With DFT (r2SCAN), we obtain for Au2Bi2Ca3(111) surface [Cmmm] a surface formation energy of 0.59 J/m^2.
With r²SCAN+rVV10, we obtain for Er2MgSe4 [Fd-3m] a formation energy from the elements of -1.98 eV/atom.
Calculations on AgNb14O36 [Immm] with DFT (r2SCAN) (remark: the magnetic order is undecided) yield a magnetization M of 0.02 μB/atom.
With DFT (PBEsol), we obtain for Al3Sb3Zr10 [P-62m] a calculated Eg of 0.00 eV.
With DFT (r2SCAN), we obtain for In4S5 [C2/m] a volume per atom of 24.3 Å^3/atom.
Calculations on Nb7Rh6(01-15) surface [R-3m] with DFT (r2SCAN) yield a surface formation energy of 2.54 J/m^2.
Calculations on Hf2AlN MAX phase [P63/mmc] with DFT (r2SCAN) yield a volume per atom of 15.6 Å^3/atom.
Calculations on AuZr(110) surface [P4/mmm] with r²SCAN+rVV10 yield a WF of 3.86 eV.
With hybrid DFT (HSE06), we obtain for K2Se3 [Cmc21] a calculated minimum direct band gap of 1.61 eV and a calculated E_gap with SO coupling of 1.48 eV.
Calculations on C16HfNb8Ti7 [P-1] with DFT (r2SCAN) yield a magnetization M of 0.00 μB/atom.
Calculations on Hf2Pt3 [I4/mmm] with DFT (r2SCAN) yield an incompressibility of 201 GPa.
With r²SCAN+rVV10, we obtain for Rb2Cu2SnTe4 [Ibam] a formation energy from the elements of -0.56 eV/atom.
With HSE06+D3, we obtain for Br6Na2Ti [R-3] a magnetization M of 0.00 μB/atom.
With DFT (r2SCAN), we obtain for Mg2P2Zn [P3m1] a formation energy from the elements of -0.64 eV/atom.
Calculations on I8PbTl6 [Fm-3m] with r²SCAN+rVV10 yield a crystallographic density Dx of 6.10 g/cm3, a decomposition energy ΔEd (compound minus competing phases) of 32 meV per atom and a cohesive energy of 2.60 eV/atom.
Calculations on AsSc6Se5 [C2/m] with DFT (PBEsol) yield an incompressibility of 89 GPa.
With hybrid DFT (HSE06), we obtain for double perovskite La2MgO6Sn a calculated minimum direct band gap of 6.07 eV, a crystallographic density Dx of 6.63 g/cm3 and a decomposition energy ΔEd (compound minus competing phases) of 1 meV per atom.
With DFT (r2SCAN), we obtain for neutral V_S in GaNi2S3 [Pnma] (S-rich) a formation enthalpy of 2.69 eV.
With r²SCAN+rVV10, we obtain for AgCdGaTe3 [Cc] a magnetization M of 0.00 μB/atom.
Calculations on CSi2ThW2(102) surface [P4/mmm] with DFT (r2SCAN) yield a WF of 4.14 eV.
With DFT (r2SCAN), we obtain for α-AlCl4Cu(110) surface a surface formation energy of 0.17 J/m^2.
Calculations on HfZr4N6 [Cmcm] with DFT (r2SCAN) yield a formation energy from the elements of -1.85 eV/atom.
With hybrid DFT (HSE06), we obtain for Ba7Nb4MoO20 [P-3m1] a calculated Eg of 3.58 eV.
Calculations on GeK2MgTe4 [I-42m] with hybrid DFT (HSE06) yield a calculated minimum direct band gap of 1.31 eV and a calculated E_gap with SO coupling of 1.08 eV.